First-principles data

1. rhombohedral La6NbO12 in R-3, strontium on the lanthanum site, on 1 of 12 sublattice sites: PET-MAD-S 1.6 (machine-learned potential) energy of substitution 4.35 eV
2. TaNbRu5Co in P4/mmm, Pt substituting for Co, 1 in 4: DFT (r2SCAN) energy of substitution -1.29 eV
3. trigonal Zr5Te6 in P-3m1, niobium on the zirconium site (site 1 of 4), on 1 of 15 sublattice sites: DFT (r2SCAN) energy of substitution 1.66 eV
4. monoclinic Co5Al6 in C2/m, platinum on the cobalt site (14-fold site), on 1 of 15 sublattice sites: DFT (r2SCAN) energy of substitution -0.90 eV
5. zincblende zinc telluride, ruthenium on the zinc site, on 1 of 16 sublattice sites: PET-OMat-S (machine-learned potential) energy of substitution 2.89 eV
6. Nb3Au2 in I4/mmm, La substituting for Nb (next to 5 Au and 9 Nb), 1 in 15: PET-MAD-S 1.6 (machine-learned potential) energy of substitution 0.79 eV
7. GeSi3C3Sn in Pm, As substituting for Sn, 1 in 4: DFT (PBEsol) energy of substitution 0.76 eV
8. rhombohedral Al4NP3 in R3m, antimony on the phosphorus site (site 3 of 3), on 1 of 12 sublattice sites: r2SCAN+rVV10 energy of substitution 2.25 eV
9. monoclinic Sn3Ge4Si5 in Pm, arsenic on the germanium site (next to 2 Ge and 2 Si), on 1 of 8 sublattice sites: r2SCAN+SOC (remark: doubtful: it includes the strain energy of another functional's geometry) energy of substitution 0.42 eV
10. PdSi2P3 in Imm2, S substituting for P (next to 2 Pd and 2 Si), 1 in 15: DFT (r2SCAN) energy of substitution 0.15 eV
11. monoclinic LaCr4Al8 in C2/m, lead on the aluminum site (14-fold site), on 1 of 16 sublattice sites: PET-OMat-S (machine-learned potential) energy of substitution 1.31 eV
12. L12-ordered Fe3Pt, silver on the iron site, on 1 of 24 sublattice sites: DFT (r2SCAN) (remark: doubtful: the cells may differ in a second way, such as a distortion that only some of them made, so their differences needn't come from the stated change) energy of substitution 0.82 eV
13. Mg2SiO4 in P-3m1, In substituting for Si, 1 in 6: hybrid DFT (HSE06) (remark: doubtful: it includes the strain energy of another functional's geometry) energy of substitution 8.32 eV
14. orthorhombic YNi3Zn2 in Cmmm, hafnium on the yttrium site, on 1 of 6 sublattice sites: r2SCAN+SOC energy of substitution 0.56 eV
15. monoclinic Y4GeBiSe2 in P2/m, phosphorus on the bismuth site, on 1 of 4 sublattice sites: DFT-LDA (remark: doubtful: it includes the strain energy of another functional's geometry) energy of substitution -1.82 eV
16. cubic inverse perovskite Ba3SnN, indium on the tin site, on 1 of 8 sublattice sites: r2SCAN+D3(BJ) (remark: doubtful: it includes the strain energy of another functional's geometry) energy of substitution 0.83 eV